ScCoNiGe2 (I-4m2, no. 119) by PET-OMat-S (machine-learned potential) (remark: without LO-TO splitting) -> highest zone-center phonon frequency 292 cm-1
SnSi3CGe3 (Amm2, no. 38) by GGA-PBEsol (remark: without LO-TO splitting) -> highest zone-center phonon frequency 640 cm-1
Lu2S2Te (Immm, no. 71) by GGA-PBEsol (remark: without LO-TO splitting) -> highest zone-center phonon frequency 318 cm-1
YIrZn (Cmcm, no. 63) by GGA-PBEsol (remark: without LO-TO splitting) -> highest zone-center phonon frequency 213 cm-1
SrRh2SiGe (P4/nmm) by GGA-PBEsol (remark: without LO-TO splitting) -> highest zone-center phonon frequency 378 cm-1
YMn2PN (Cmcm, no. 63) by PET-OMat-S (machine-learned potential) (remark: without LO-TO splitting) -> highest zone-center phonon frequency 724 cm-1
Pt4NiAg (P4/mmm, no. 123) by EAM (force field) (remark: without LO-TO splitting) -> highest zone-center phonon frequency 230 cm-1
LaNi4Zn2 (I4/mmm) by GGA-PBEsol (remark: without LO-TO splitting) -> highest zone-center phonon frequency 270 cm-1
PtPd4Ni4 (I4/mmm, no. 139) by EAM (force field) (remark: without LO-TO splitting) -> highest zone-center phonon frequency 223 cm-1
InAl4PSb4 (I-4, no. 82) by GGA-PBEsol (remark: without LO-TO splitting) -> highest zone-center phonon frequency 386 cm-1
NiAgCu2Al6 (P3m1, no. 156) by GGA-PBEsol (remark: without LO-TO splitting) -> highest zone-center phonon frequency 367 cm-1
HgZn3STe3 (Amm2, no. 38) by Stillinger-Weber (force field) (remark: without LO-TO splitting) -> highest zone-center phonon frequency 404 cm-1
Ti2TaBi (P4/mmm) by GGA-PBEsol (remark: without LO-TO splitting) -> highest zone-center phonon frequency 238 cm-1
ZrMoN2 (P31m, no. 157) by PET-OMat-S+D3(BJ) (machine-learned potential) (remark: without LO-TO splitting) -> highest zone-center phonon frequency 669 cm-1
Au3In4Sn2 (I-4m2, no. 119) by GGA-PBEsol (remark: without LO-TO splitting) -> highest zone-center phonon frequency 142 cm-1
Ta2WC3 (I4/mmm, no. 139) by GGA-PBEsol (remark: without LO-TO splitting) -> highest zone-center phonon frequency 686 cm-1
Co3Pt2Ni4 (C2/m, no. 12) by EAM (force field) (remark: without LO-TO splitting) -> highest zone-center phonon frequency 286 cm-1
CrCo2 (Cmcm, no. 63) by GGA-PBEsol (remark: without LO-TO splitting) -> highest zone-center phonon frequency 319 cm-1
Hf2TiS5Se (Cm, no. 8) by rVV10 (remark: without LO-TO splitting) -> highest zone-center phonon frequency 326 cm-1
Bi3AsTe3 (P21/m) by GGA-PBEsol (remark: without LO-TO splitting) -> highest zone-center phonon frequency 145 cm-1
Hf3NbCN2 (I4mm, no. 107) by MACE-MPA-0 (machine-learned potential) (remark: without LO-TO splitting) -> highest zone-center phonon frequency 544 cm-1
ZrReSe4 (C2/m, no. 12) by rVV10 (remark: without LO-TO splitting) -> highest zone-center phonon frequency 267 cm-1
VWCr2 (Fm-3m) by GGA-PBEsol (remark: without LO-TO splitting) -> highest zone-center phonon frequency 314 cm-1
Nb4CuGaC2 (P-6m2, no. 187) by MACE-MPA-0 (machine-learned potential) (remark: without LO-TO splitting) -> highest zone-center phonon frequency 515 cm-1
V8Ir (I4/mmm) by SevenNet-l3i5 (machine-learned potential) (remark: without LO-TO splitting) -> highest zone-center phonon frequency 268 cm-1
ordered Zr0.5Ti1.5N (Amm2, no. 38) by MACE-MPA-0 (machine-learned potential) (remark: without LO-TO splitting) -> highest zone-center phonon frequency 548 cm-1
PoHgSe2 (C2/m) by rVV10 (remark: without LO-TO splitting) -> highest zone-center phonon frequency 193 cm-1
Sn2PtSe6 (C2/m, no. 12) by rVV10 (remark: without LO-TO splitting) -> highest zone-center phonon frequency 213 cm-1
Fe3Si4 (C2/m, no. 12) by SevenNet-l3i5 (machine-learned potential) (remark: without LO-TO splitting) -> highest zone-center phonon frequency 465 cm-1
GaBP2 (P3m1, no. 156) by GGA-PBEsol (remark: without LO-TO splitting) -> highest zone-center phonon frequency 726 cm-1
CaZnPtGe2 (I-4m2, no. 119) by PET-OMat-S (machine-learned potential) (remark: without LO-TO splitting) -> highest zone-center phonon frequency 231 cm-1
Ir2CoAl (P3m1) by MACE-MPA-0 (machine-learned potential) (remark: without LO-TO splitting) -> highest zone-center phonon frequency 306 cm-1